Computed values

At the r²SCAN level, O vacancy with added S near the amorphous SiO2/amorphous InGaZnO4 interface (6.4 Å from interface 1 on the amorphous InGaZnO4 side) (remark: one site in one model; the glass itself may hold the carrier; the passivant doesn't stay bonded at the defect; includes a wider rearrangement of the stack; an unsure charge correction; the same calculation in HSE06 missed its lab check) shows an ε(+6/+4) − E_VBM, a-InGaZnO4 of 0.88 eV.